Calculated properties

When ordered Sn0.5Si0.5O2 (110) [Cmcm, #63] is calculated with DFT-PBEsol, the surface energy is 1.09 J/m2. We ran DFT-r2SCAN on Al5GeSe4 [P-3m1, #164] and found that its D_calc is 3.42 g/cm3, its signed distance to the hull of all other phases (positive above) is 95 meV/atom, its cohesive energy E_c is 3.82 eV/atom and its density of states at the Fermi energy is 0.07 per eV per atom. We ran DFT-r2SCAN on Ir3PtGaGe3 (001) [Pm, #6] and found that its adsorption energy E_ads of H at the r2SCAN level is -0.70 eV, its OH adsorption energy (r2SCAN) is -0.46 eV and its atomic hydrogen adsorption energy minus OH adsorption energy from the r²SCAN meta-GGA is -0.24 eV. We ran the Wannier-Mott model (on r2SCAN's masses and permittivity) on GaO [Pbca, #61] (remark: by the Wannier-Mott model) and found that its calculated electron–hole binding energy counted in the optical gap E_opt is 0.13 eV.